[PET-OMat-S (machine-learned potential)] RhRu2Ag (P3m1, no. 156) (remark: without LO-TO splitting): highest Γ-point phonon frequency = 274 1/cm
[GGA-PBEsol] anatase TiO2 (I41/amd, no. 141), -1% equibiaxial strain in (110): frequency of the lowest Γ-point optical mode (negative values denote imaginary frequencies) = 140.0 1/cm
[MACE-MPA-0 (machine-learned potential)] Pb2Ti2P3Cl3 (P-6m2, no. 187): volume = 21.6 Å3/atom
[SevenNet-0 (machine-learned potential)] PbBi2SnO6 (P4/mmm, no. 123): volume = 16.6 Å3/atom
[HSE06@PBE] Mg4ZrSnSi2N8 (P1, no. 1): theoretical bandgap = 3.86 eV
[DFT-LDA] Ag2CuIn (P3m1), at 5 GPa: volume = 15.8 Å3/atom
[GGA-PBEsol] In2Ga2P3As (R3m), +1.5% uniaxial strain along [0001] (remark: doubtful: the gap is so narrow that the bands may be crossed or inverted): theoretical bandgap = 0.08 eV
[rigid-ion Morse (force field)] ilmenite ZnSnO3: ΔE relative to Cm = -171.8 meV per atom
[GW (G₀W₀@PBEsol)] pyrite-type RuS2 (Pa-3), at 6 GPa: theoretical bandgap = 0.71 eV; vs experimental value: RuS2 (Pa-3) at ambient pressure: band gap 1.38 eV
[GGA-PBEsol] Cu3TaAs2I2 (Cm, no. 8): electronic density of states near the Fermi level (within about 0.4 eV) = 0.283 states/eV per atom, configurational energy (Cmm2 ordering taken as zero) = 56.90 meV per atom
[GGA-PBE] Sb2OTe2, sheet: conduction band minimum below the vacuum level = 3.72 eV
[r²SCAN] SnGe2SiO8 (Imm2, no. 44), under 8 GPa: theoretical minimum direct band gap = 2.971 eV